Simulation summary

- AuVS2 (P63/mmc): r2SCAN + SOC orbital moments (spins along c, V) -0.003 μB, orbital moments (spins along a, V) -0.011 μB